Simulation summary

r2SCAN gives monoclinic CaBa<sub>4</sub>Se<sub>3</sub>S<sub>2</sub> (Cm, No. 8) (at the lattice parameters of CaPb<sub>4</sub>Se<sub>3</sub>S<sub>2</sub>) (remark: without LO-TO splitting) a highest optical phonon frequency at Γ of 272 cm⁻¹.
PET-OMat-S (machine-learned potential) gives rhombohedral RbCO<sub>3</sub> (R-3c, No. 167) (remark: without LO-TO splitting) a highest optical phonon frequency at Γ of 1369 cm⁻¹.
PET-OMAD-S (machine-learned potential) predicts that rhombohedral CaZrN<sub>2</sub> (R-3m, No. 166) (remark: without LO-TO splitting) has a highest optical phonon frequency at Γ of 609 cm⁻¹.
PBEsol predicts that orthorhombic Cu<sub>2</sub>ZnSiS<sub>2</sub>Se<sub>2</sub> (Fmm2, No. 42) (-2% equibiaxial strain in (001)) (remark: without LO-TO splitting) has a highest optical phonon frequency at Γ of 466 cm⁻¹.
HSEsol gives tetragonal AlRuAs (P4/nmm, No. 129) (remark: without LO-TO splitting) a highest optical phonon frequency at Γ of 416 cm⁻¹.
PET-MAD-S 1.6 (machine-learned potential) predicts that orthorhombic B<sub>3</sub>N<sub>2</sub>P (Imm2, No. 44) (remark: without LO-TO splitting) has a highest optical phonon frequency at Γ of 1048 cm⁻¹.
PET-OMAD-S (machine-learned potential) gives tetragonal CsLiTe (P4/nmm, No. 129) (remark: without LO-TO splitting) a highest optical phonon frequency at Γ of 303 cm⁻¹.
r2SCAN gives orthorhombic InGaBP<sub>3</sub> (Imm2, No. 44) (remark: without LO-TO splitting) a highest optical phonon frequency at Γ of 634 cm⁻¹.